Compound  System  Method  Remark  Thermochemical threshold energy at 0 K [eV]
the gas-phase ion-pair formation e⁻ + Si2H5 → SiH3SiH⁺ + H⁻ + e⁻  -  CCSD(T)//ωB97X-D3(BJ)  not checked against measurements  10.60
ZnI + I⁺ + 2e⁻ channel in the electron ionization of gas-phase ZnI2  -  r2SCAN-D4//ωB97X-D3(BJ)  not checked against measurements  13.56
the gas-phase dissociative ionization e⁻ + ZnH(NEtMe) → Zn(NEtMe) + H⁺ + 2 e⁻  -  ωB97M-V//ωB97X-D3(BJ)  not checked against measurements  16.99
gas-phase dissociative ionization e⁻ + MgCl(OSiMe3) → MgCl + OSiMe3⁺ (rearranged) + 2 e⁻  -  r2SCAN-D4//ωB97X-D3(BJ)  not checked against measurements  10.82
the gas-phase dissociative electron attachment e⁻ + POBr3 → PBr3⁻ + O  -  ωB97M-V//ωB97X-D3(BJ)  not checked against measurements  3.42
electron-attachment-induced cleavage of vapor-phase Re(O)H into neutral ReH and the atomic oxygen anion  -  r2SCAN-D4//ωB97X-D3(BJ)  not checked against measurements; includes a large, rough spin-orbit shift; a ground state's spin is unsure  5.36
Cl-atom loss on electron ionization of gaseous MoF3Cl (products: MoF3⁺ + Cl + 2 e⁻)  -  PBE0-D3(BJ)//ωB97X-D3(BJ)  not checked against measurements  12.85
gas-phase dissociative electron attachment e⁻ + InCl2(NEtMe) → InCl(NEtMe)⁻ + Cl  -  ωB97M-V//ωB97X-D3(BJ)  not checked against measurements  1.24
O-atom loss on electron ionization of gaseous SOBr (products: SBr⁺ + O + 2 e⁻)  -  PBE0-D3(BJ)//ωB97X-D3(BJ)  not checked against measurements  13.99
dissociative electron attachment to gas-phase GeF2(OH)2 forming OH⁻ and GeF2(OH)  -  PBE0-D3(BJ)//ωB97X-D3(BJ)  not checked against measurements  2.69
gas-phase dissociative electron attachment e⁻ + MgH(iPr) → MgH⁻ + iPr  -  CCSD(T)//ωB97X-D3(BJ)  not checked against measurements  1.36
the gas-phase ion-pair formation e⁻ + As(OEt)2 → As(OEt)⁻ + OEt⁺ (rearranged) + e⁻  -  CCSD(T)//ωB97X-D3(BJ)  not checked against measurements  8.51
gas-phase dissociative ionization e⁻ + disilazane → SiH3NH + SiH3⁺ + 2 e⁻  -  r2SCAN-D4//ωB97X-D3(BJ)  not checked against measurements  12.63
gas-phase dissociative ionization e⁻ + GaMe(OSiMe3) → Ga(OSiMe3)⁺ + CH3 + 2 e⁻  -  r2SCAN-D4//ωB97X-D3(BJ)  not checked against measurements  9.40
the gas-phase dissociative electron attachment e⁻ + TaCl4I → TaCl4⁻ + I  -  CCSD(T)//ωB97X-D3(BJ)  not checked against measurements; includes a large, rough spin-orbit shift; a ground state's spin is unsure  0.29
Br-atom loss on electron ionization of gaseous SF4Br (products: SF4⁺ + Br + 2 e⁻)  -  PBE0-D3(BJ)//ωB97X-D3(BJ)  not checked against measurements; a species has a lower, rearranged form; the neutral has a lower form  11.03
the gas-phase dissociative ionization e⁻ + NMe3 → CH2NMe2 + H⁺ + 2 e⁻  parent molecule: trimethylamine  B2GP-PLYP-D3(BJ)//ωB97X-D3(BJ)  this method's mean absolute error is over its lab check's limit  17.37
the gas-phase dissociative electron attachment e⁻ + CuI → Cu⁻ + I  -  CCSD(T)//ωB97X-D3(BJ)  not checked against measurements; includes a large, rough spin-orbit shift  1.55
the gas-phase dissociative electron attachment e⁻ + AsHBr → AsH⁻ + Br  -  B2GP-PLYP-D3(BJ)//ωB97X-D3(BJ)  not checked against measurements  1.60
gas-phase dissociative ionization e⁻ + Ge(OH)(acac) → Ge(acac) + OH⁺ + 2 e⁻  acac: acetylacetonato  r2SCAN-D4//ωB97X-D3(BJ)  not checked against measurements  17.30
Br⁻ formation from gas-phase PbBr by electron attachment with loss of atomic Pb  -  r2SCAN-D4//ωB97X-D3(BJ)  not checked against measurements; an atom's spin-orbit lowering may be too small  -0.39
the gas-phase dissociative ionization e⁻ + IrCl(OH) → Ir(OH) + Cl⁺ + 2 e⁻  -  ωB97M-V//ωB97X-D3(BJ)  not checked against measurements  17.01
gas-phase dissociative electron attachment e⁻ + Rh(CO)(CNMe) → Rh(CO)⁻ + CNMe  CNMe: methyl isocyanide  ωB97M-V//ωB97X-D3(BJ)  not checked against measurements; unsure, as CCSD(T) disagrees  0.81
gas-phase dissociative electron attachment e⁻ + SiH2Me2 → SiH2Me + CH3⁻  -  B2GP-PLYP-D3(BJ)//ωB97X-D3(BJ)  not checked against measurements  3.80
ionizing electron–AlCl2(PH3) collision producing AlCl2 + PH3⁺ + 2e in the gas phase  -  CCSD(T)//ωB97X-D3(BJ)  not checked against measurements  10.33
the gas-phase dissociative ionization e⁻ + CF3CF2CHF2 → CHF2CFCF3 + F⁺ + 2 e⁻  parent molecule: 1,1,1,2,2,3,3-heptafluoropropane  ωB97M-V//ωB97X-D3(BJ)  -  22.41
the gas-phase dissociative electron attachment e⁻ + MgBr(OH) → Mg(OH)⁻ + Br  -  B2GP-PLYP-D3(BJ)//ωB97X-D3(BJ)  not checked against measurements  3.08
gas-phase dissociative ionization e⁻ + dmap → (CH3)2NCH2CHO⁺ + CH3 + 2 e⁻  parent molecule: 1-dimethylamino-2-propoxyl radical  r2SCAN-D4//ωB97X-D3(BJ)  not checked against measurements  8.14
the gas-phase dissociative ionization e⁻ + Hdmae → dmae + H⁺ + 2 e⁻  parent molecule: 2-dimethylaminoethanol, dmae: 2-dimethylaminoethoxyl radical  ωB97M-V//ωB97X-D3(BJ)  -  17.86
ionizing electron–Mg(NH2)2 collision producing Mg(NH2) + NH2⁺ + 2e in the gas phase  -  CCSD(T)//ωB97X-D3(BJ)  not checked against measurements  14.76
SF3Cl + F⁺ + 2e⁻ channel in the electron ionization of gas-phase SF4Cl  -  CCSD(T)//ωB97X-D3(BJ)  not checked against measurements  19.14
the gas-phase ion-pair formation e⁻ + Ru(CO)4(PH3) → Ru(CO)3(PH3)⁻ + CO⁺ + e⁻  -  B2GP-PLYP-D3(BJ)//ωB97X-D3(BJ)  not checked against measurements  13.95